First-principles data

PBEsol predicts that diffusion of Cr along the boundary of a Σ7 (321)[-111] symmetric tilt bicrystal of fcc Au (remark: the same calculation in r2SCAN missed its lab check) has a migration barrier of the pair of substitutional Cr and a vacancy on Au sites (along [-111]) of 0.66 eV.